DFT results

At the r²SCAN+rVV10 level, a top Al atom (originally bonded to 3 O) carrying 2 hfac (the surface has 2 H on its O atoms) on bare amorphous Al2O3 (1.11 nm² cell) (remark: a state may be metastable; crowded by its periodic images; one patch of a glass that a learned potential made) shows a Bader charge of the Al atom of 2.62 e, a total Bader charge of the ligands of -1.82 e, an outward displacement of the Al atom of 0.94 Å, a length of the Al atom's shortest bond to the surface of 1.86 Å and a number of the Al atom's remaining bonds to the surface of 3.

At the DFT-r2SCAN level, Zn on Ti's site in rutile TiO2 [P42/mnm] (charge -2) (remark: such values missed their lab check) shows an initial-state O 1s binding-energy shift from the perfect crystal (mean over 2 atoms 2.0 Å from the defect's centre) of 0.00 eV, an initial-state O 1s binding-energy shift from the perfect crystal (mean over 4 atoms 2.1 Å from the defect's centre) of -0.18 eV and an initial-state O 1s binding-energy shift from the perfect crystal (mean over 4 atoms 3.5 Å from the defect's centre) of 0.01 eV.

At the DFT-r2SCAN level, As on O's site in beta-Ga2O3 [C2/m] (on the O site with 4 Ga neighbours at a mean 2.01 Å, net spin 0 μB at charge +3 and 1 μB at charge +2, in a metastable form at charge +2) (remark: it has rearranged away from the named sites; one charge is never the lowest (negative U); the host also self-traps holes; such values missed their lab check) shows an emission width at 0 K (hole capture at charge +2) of 0.57 eV.

According to DD-PBE0 on HSE06 geometries, a vacancy of Hf next to a vacancy of O in HfZrO4 [Pc] (polar orthorhombic phase, Hf and Zr in alternate (001) planes, charge -3, spin 1/2, on the O site with 2 Hf and 1 Zr at a mean 2.11 Å, about C1 symmetry, nucleus: Zr with 6 O at 2.02 to 2.28 Å, with the most spin) (remark: hardly checked against measurements for such a metal; the orbital term is left out, and may be large; the isotropic part lacks core polarization) has an axial ⁹¹Zr hyperfine coupling b (A∥ = a + 2b) of -13.2 MHz.